DFT results

According to r2SCAN, La<sub>3</sub>Mg<sub>2</sub>Ga<sub>9</sub> (Immm) has a maximum ρλ over the transport axes of 43.0 ×10⁻¹⁶ Ω m². According to r2SCAN, La<sub>3</sub>Ir<sub>4</sub>P<sub>4</sub> (Immm) has a maximum ρλ over the transport axes of 76.2 ×10⁻¹⁶ Ω m². At the r2SCAN level, Pd<sub>8</sub>Al<sub>2</sub>Te (C2/m) shows a maximum ρλ over the transport axes of 18.7 ×10⁻¹⁶ Ω m². At the r2SCAN level, CaAlSi (I41md) shows a maximum ρλ over the transport axes of 22.8 ×10⁻¹⁶ Ω m². According to r2SCAN, YBCO (Ba2YCu3O7) has a maximum ρλ over the transport axes of 652 ×10⁻¹⁶ Ω m². According to r2SCAN, Nb<sub>2</sub>CS MAX phase has a maximum ρλ over the transport axes of 27.8 ×10⁻¹⁶ Ω m². At the r2SCAN level, Ni<sub>5</sub>RhPt<sub>4</sub> (P4/mmm) shows a maximum ρλ over the transport axes of 11.3 ×10⁻¹⁶ Ω m² and a transport spin polarization of 30 %. At the r2SCAN level, MnPt<sub>5</sub> (C2/m) shows a maximum ρλ over the transport axes of 13.3 ×10⁻¹⁶ Ω m². At the r2SCAN level, CeNi<sub>2</sub>Zn (P6<sub>3</sub>/mmc) shows a maximum ρλ over the transport axes of 30.8 ×10⁻¹⁶ Ω m² and a transport spin polarization of -16 %. According to r2SCAN, Ra<sub>3</sub>Ni<sub>2</sub>H<sub>12</sub> (P-3m1) has a maximum ρλ over the transport axes of 675 ×10⁻¹⁶ Ω m². According to r2SCAN, UIr2Ge2 (P4/nmm) has a maximum ρλ over the transport axes of 48.4 ×10⁻¹⁶ Ω m². According to r2SCAN+rVV10, La<sub>8</sub>SnBi<sub>5</sub> (I-4) has a maximum ρλ over the transport axes of 61.6 ×10⁻¹⁶ Ω m² and a transport spin polarization of 54 %. At the r2SCAN level, Mg<sub>2</sub>TiCo<sub>5</sub>B<sub>2</sub> (P4/mbm) shows a maximum ρλ over the transport axes of 28.6 ×10⁻¹⁶ Ω m². At the r2SCAN level, ScPd<sub>4</sub> (Imma) shows a maximum ρλ over the transport axes of 21.3 ×10⁻¹⁶ Ω m². According to r2SCAN+rVV10, La8Bi4AsTe3 (R-3m) has a maximum ρλ over the transport axes of 27.4 ×10⁻¹⁶ Ω m². According to r2SCAN, Mg3Ga12Sn (P4/mmm) has a maximum ρλ over the transport axes of 10.8 ×10⁻¹⁶ Ω m².